Computed values

InAlGa2P2Bi2 (Amm2) | optB86b-vdW (remark: doubtful: it includes the strain energy of another functional's geometry) | energy of mixing from InGa3P2Bi2 and InAl3P2Bi2 in the Amm2 structure 2.622 meV/atom